Simulation summary

As2 Nb1 [C2/m], V_{Nb}^{×} center, Nb-rich limit, 36-atom supercell
functional: DFT-PBE
E_form: 3.96 eV